At the PET-OMat-S (machine-learned potential) level, orthorhombic Ag₂Cu₂Al₇In [Fmm2, orthorhombic] shows a volume per atom of 18.1 Å³ per atom.
At the DFT-PBEsol level, Hf2TiMnAl3 [P6mm] shows a volume per atom of 16.3 Å³ per atom.